{"formula": "cubic perovskite rubidium calcium hydride", "case": "conduction-band electrons", "xc": "r²SCAN+SOC", "Seebeck coefficient at room temperature and a carrier concentration of 1e+18 cm⁻³ [μV K⁻¹]": -505, "Seebeck coefficient at room temperature and a carrier concentration of 1e+19 cm⁻³ [μV K⁻¹]": -309, "Seebeck coefficient at room temperature and a carrier concentration of 1e+20 cm⁻³ [μV K⁻¹]": -132, "Seebeck coefficient at room temperature and a carrier concentration of 1e+21 cm⁻³ [μV K⁻¹]": -34}
{"formula": "Sr4LaO10B3", "sg": "Cm", "case": "conduction-band electrons", "xc": "r²SCAN+SOC", "Seebeck coefficient at room temperature and a carrier concentration of 1e+18 cm⁻³ [μV K⁻¹]": -427, "Seebeck coefficient at room temperature and a carrier concentration of 1e+19 cm⁻³ [μV K⁻¹]": -234, "Seebeck coefficient at room temperature and a carrier concentration of 1e+20 cm⁻³ [μV K⁻¹]": -82, "Seebeck coefficient at room temperature and a carrier concentration of 1e+21 cm⁻³ [μV K⁻¹]": -22}
{"formula": "BaMg(SO4)2", "sg": "R-3", "case": "electrons", "xc": "HSE06+SOC", "Seebeck coefficient at room temperature and a carrier concentration of 1e+18 cm⁻³ [μV K⁻¹]": -401, "Seebeck coefficient at room temperature and a carrier concentration of 1e+19 cm⁻³ [μV K⁻¹]": -210, "Seebeck coefficient at room temperature and a carrier concentration of 1e+20 cm⁻³ [μV K⁻¹]": -66, "Seebeck coefficient at room temperature and a carrier concentration of 1e+21 cm⁻³ [μV K⁻¹]": -44}
{"formula": "cubic barium bismuth oxide", "sg": "Fm-3m", "case": "holes", "xc": "HSE06+SOC", "Seebeck coefficient at room temperature and a carrier concentration of 1e+18 cm⁻³ [μV K⁻¹]": 444, "Seebeck coefficient at room temperature and a carrier concentration of 1e+19 cm⁻³ [μV K⁻¹]": 443, "Seebeck coefficient at room temperature and a carrier concentration of 1e+20 cm⁻³ [μV K⁻¹]": 247, "Seebeck coefficient at room temperature and a carrier concentration of 1e+21 cm⁻³ [μV K⁻¹]": 54}
{"formula": "antiperovskite PbSr3O", "case": "holes", "xc": "HSE06+SOC", "Seebeck coefficient at room temperature and a carrier concentration of 1e+18 cm⁻³ [μV K⁻¹]": 92, "Seebeck coefficient at room temperature and a carrier concentration of 1e+19 cm⁻³ [μV K⁻¹]": 127, "Seebeck coefficient at room temperature and a carrier concentration of 1e+20 cm⁻³ [μV K⁻¹]": 36}
{"formula": "ZnSrOTe", "sg": "P63mc", "case": "holes", "xc": "HSE06+SOC", "Seebeck coefficient at room temperature and a carrier concentration of 1e+18 cm⁻³ [μV K⁻¹]": 431, "Seebeck coefficient at room temperature and a carrier concentration of 1e+19 cm⁻³ [μV K⁻¹]": 240, "Seebeck coefficient at room temperature and a carrier concentration of 1e+20 cm⁻³ [μV K⁻¹]": 87, "Seebeck coefficient at room temperature and a carrier concentration of 1e+21 cm⁻³ [μV K⁻¹]": 16}
{"formula": "AsOF", "sg": "Cc", "case": "holes", "xc": "HSE06+SOC", "Seebeck coefficient at room temperature and a carrier concentration of 1e+18 cm⁻³ [μV K⁻¹]": 660, "Seebeck coefficient at room temperature and a carrier concentration of 1e+19 cm⁻³ [μV K⁻¹]": 462, "Seebeck coefficient at room temperature and a carrier concentration of 1e+20 cm⁻³ [μV K⁻¹]": 264, "Seebeck coefficient at room temperature and a carrier concentration of 1e+21 cm⁻³ [μV K⁻¹]": 83}
{"formula": "Cd2Ge2As3P", "sg": "C2", "case": "holes", "xc": "HSE06+SOC", "Seebeck coefficient at room temperature and a carrier concentration of 1e+18 cm⁻³ [μV K⁻¹]": 336, "Seebeck coefficient at room temperature and a carrier concentration of 1e+19 cm⁻³ [μV K⁻¹]": 176, "Seebeck coefficient at room temperature and a carrier concentration of 1e+20 cm⁻³ [μV K⁻¹]": 91, "Seebeck coefficient at room temperature and a carrier concentration of 1e+21 cm⁻³ [μV K⁻¹]": 39}
{"formula": "BaSe2S", "sg": "P-421m", "case": "holes", "xc": "HSE06+SOC", "Seebeck coefficient at room temperature and a carrier concentration of 1e+18 cm⁻³ [μV K⁻¹]": 587, "Seebeck coefficient at room temperature and a carrier concentration of 1e+19 cm⁻³ [μV K⁻¹]": 394, "Seebeck coefficient at room temperature and a carrier concentration of 1e+20 cm⁻³ [μV K⁻¹]": 235, "Seebeck coefficient at room temperature and a carrier concentration of 1e+21 cm⁻³ [μV K⁻¹]": 138}
{"formula": "Ga2Te2S", "sg": "Imm2", "case": "conduction-band electrons", "xc": "HSE06+SOC", "Seebeck coefficient at room temperature and a carrier concentration of 1e+18 cm⁻³ [μV K⁻¹]": -437, "Seebeck coefficient at room temperature and a carrier concentration of 1e+19 cm⁻³ [μV K⁻¹]": -246, "Seebeck coefficient at room temperature and a carrier concentration of 1e+20 cm⁻³ [μV K⁻¹]": -101, "Seebeck coefficient at room temperature and a carrier concentration of 1e+21 cm⁻³ [μV K⁻¹]": -50}
{"formula": "MgCaLiSiN3", "sg": "C2/m", "case": "holes", "xc": "r²SCAN+SOC", "Seebeck coefficient at room temperature and a carrier concentration of 1e+18 cm⁻³ [μV K⁻¹]": 554, "Seebeck coefficient at room temperature and a carrier concentration of 1e+19 cm⁻³ [μV K⁻¹]": 357, "Seebeck coefficient at room temperature and a carrier concentration of 1e+20 cm⁻³ [μV K⁻¹]": 172, "Seebeck coefficient at room temperature and a carrier concentration of 1e+21 cm⁻³ [μV K⁻¹]": 56}
{"formula": "GaPd5P", "sg": "P4/mmm", "case": "holes", "xc": "r²SCAN+SOC", "remark": "The undoped crystal's own electrons and holes change the coefficient by 10 μV/K or more up to 10²⁰ per cm³ at 300 K, up to 10²¹ at 600 K and up to 10²¹ at 900 K, and the second set's often at heavier doping and lower temperature too. Those values, of which some even have their sign reversed, hang on the overlap, and on giving electrons and holes the same relaxation time. r2SCAN can close a real gap", "Seebeck coefficient at room temperature and a carrier concentration of 1e+18 cm⁻³ [μV K⁻¹]": -2, "Seebeck coefficient at room temperature and a carrier concentration of 1e+19 cm⁻³ [μV K⁻¹]": -2, "Seebeck coefficient at room temperature and a carrier concentration of 1e+20 cm⁻³ [μV K⁻¹]": -2, "Seebeck coefficient at room temperature and a carrier concentration of 1e+21 cm⁻³ [μV K⁻¹]": 0}